First-principles data

PBEsol+DMFT run on BaFeRhP2 (I-4m2, No. 119), +1% strain along [001], no Poisson relaxation finished: largest lasting moment of a d shell in the paramagnet = 0.206 μB, largest instantaneous moment of a d shell = 1.755 μB, mass enhancement of the quasiparticles = 1.214
PBEsol+DMFT run on HfFeGa5 (P4/mmm, No. 123), [100] axis strained uniaxially by -3.6% finished: largest lasting moment of a d shell in the paramagnet = 0.232 μB, largest instantaneous moment of a d shell = 1.680 μB, mass enhancement of the quasiparticles = 1.198